Computed values

* WSTe (P-3m1, no. 164), P-3m1 chemical order, 15% hetero-pairs: DFT-LDA (remark: doubtful: it includes the strain energy of another functional's geometry) energy relative to the P-3m1 order with 10% unlike pairs 6.754 meV/atom